PBEsol+U run on rhombohedral CrNaSe2 (space group R3m) finished: me* = 0.33 m_e
r²SCAN run on Zn3Sn2O7 (space group Cmc21) finished: lattice constant a = 18.79 Å, unit cell dimension b = 5.326 Å, unit-cell edge length c = 5.311 Å
r²SCAN run on trigonal CN2TaW2 (space group P3m1), neutral missing nitrogen atom (V_N) (next to 3 Ta and 3 W), 24-atom supercell finished: near-Fermi-level density of states (DOS, window half-width ≈ 0.4 eV) = 0.283 states/eV per atom
r²SCAN run on hexagonal KO2Y (space group P6_3/mmc), (11-20) facet, 3.4 Å thick film finished: surface energy = 0.95 J m-2
LDA run on triclinic Al2Ga5InN4P4 (space group P1) (remark: doubtful: it includes the strain energy of another functional's geometry) finished: In3AlN2P2–Ga3AlN2P2 mixing energy (Cm endmembers as reference) = 43.69 meV/atom
HSE06 run on tetragonal NiO (space group I4/mmm) finished: calculated electronic band gap = 3.00 eV [experimental value: NiO (NaCl type, Fm-3m): band gap 4.0 eV]
LDA run on trigonal Cd3MgSTe3 (space group P3m1) finished: calculated electronic band gap = 0.57 eV
LDA run on orthorhombic AsGaO4 (space group C222_1), (110) facet, 10.0 Å thick film finished: E_vac − E_CBM = 5.29 eV